Simulation summary

With TASK, we obtain for a regular Si-Si bond with added N near the interface of SiO2 on Si(001) (model 3) (1.6 Å into the Si from interface 1) (remark: one site in one model; shallow levels aren't counted; the defect moves or rebonds away from this site; its rebonding leaves an atom further out short of a bond) a charge state of lowest formation energy with EF at the silicon valence band edge of 1 e and a q(EF = EC), Si of -1 e.